First-principles data

Q: What does r²SCAN give for Ba$_3$AsPO$_2$Se$_6$ (space group P3m1) (remark: doubtful: the cell and its end members may not have kept one structure)?
A: The energy of mixing from Ba3P2O2Se6 and Ba3As2O2Se6 in the P-3m1 structure is 1.578 meV/atom.